Crystal  Space group  Case  Method  Remark  Result
p(2×2) buckled-dimer reconstruction of clean Si(100)  -  band of the Mo-Cl stretch of Cl bonded to Mo (mixed with the motion of the slab's own bonds; one mode per cell) at the reacting site after the step MoO2Cl2 → MoO2Cl* + Cl*, 1.2 nm² surface cell  r2SCAN+rVV10  the product may have lower forms; less sure, as it couples to atoms that were held  wave number (harmonic) 388 cm-1
ordered Hf0.5Zr0.5O2  Pc  v_O–H_i pair, polar orthorhombic phase, Hf and Zr in alternate (001) planes, charge -1, at a 4-fold site of O, C1 symmetry, local vibrational mode: the highest of 2  HSE06 at r2SCAN's lattice  -  wave number within the harmonic approximation 1588 cm-1
hydroxylated monoclinic HfO2(-111), with 2.3 terminal OH and 2.3 bridging OH per nm²  -  band of the wag of CH2 bonded to C and Zn (mixed with the rock of CH3 bonded to C; one mode per cell) at the reacting site after the step O-H* + ZnEt2 → O-ZnEt* + C2H6, 1.3 nm² cell  r2SCAN+rVV10  such values missed their lab check in r2SCAN+rVV10; the product may have lower forms  wave number (harmonic) 1180 cm-1; vibrational wavenumber in the harmonic approximation with hydrogen exchanged for deuterium 987 cm-1
H-passivated Ge(100)-2×1 surface made up of H–Ge–Ge–H dimers  -  band of the rock of CH3 bonded to N (mixed with the antisymmetric N-C stretch of CH3 bonded to N; the 3rd highest in wavenumber of 3 such; one mode per cell) at the reacting site after the step Ge-H* + SiMe3(NMe2) → Ge-NMe2* + SiHMe3, 1.3 nm² surface cell  DFT-PBEsol  the product may have lower forms  wave number (harmonic) 1029 cm-1